DFT results

amorphous InGaZnO4 (cooled at 3 K/ps), O atom (bonded to 1 In and 2 Ga at 1.86 to 2.16 Å), defect-free, quenched sample 6 by LAK on r2SCAN geometries (remark: such values missed their lab check; a learned potential made the glass) -> ¹⁷O quadrupole coupling constant (C_Q) 5.29 MHz
vacant O site near the interface of orthorhombic-phase HfO2(100) on amorphous Al2O3, 3.9 Å into the amorphous Al2O3 from interface 2, at a site bonded to 3 Al by TASK (remark: one site in one model; a nearby site is lower; a lower state of another sort isn't counted; includes a wider rearrangement of the stack; not converged with the cell's size; a lower structure may be missing; the same calculation in HSE06 missed its lab check) -> U_eff (q = +1) -1.40 eV